Calculated properties

## Zr at the Mo(110)/bcc Ta(110) coincidence interface, most compressed Mo site substituted, 0.63 nm² of interface per solute atom, supercell of 9:8 surface unit cells, rotated 19.5°, strain on Ta 1.1% and 1.1%
r2SCAN results
remark: not checked against measurements; an idealized interface, with no sites tried inside the Ta; an atom of the conductor has entered the other material
energy change on moving the solute from a substitutional site in bulk Mo to the segregation site: 0.13 eV